Calculated properties

When P incorporated on the O sublattice in monoclinic hafnium oxide [P2$_1$/c] (Wyckoff 4e, neighbour shell 3 × Hf + 1 × O, d$_{avg}$ = 2.19 Å) is calculated with hybrid DFT (HSE06), the r$_{min}$(P–O), charge state q = +5 is 1.57 angstrom, the P off-site displacement, q = +5 is 1.33 angstrom, the r$_{min}$(P–O), charge state q = +3 is 1.65 angstrom, the P off-site displacement, q = +3 is 1.35 angstrom, the r$_{min}$(P–O), charge state q = +1 is 1.78 angstrom and the P off-site displacement, q = +1 is 1.35 angstrom. We ran CCSD(T)//ωB97X-D3(BJ) on the gas-phase dissociative ionization e⁻ + PhNHMe → C6H6N (SMILES [NH]c1ccccc1) + CH3⁺ + 2 e⁻ (parent molecule: N-methylaniline) and found that its thermochemical onset at 0 K is 12.87 eV.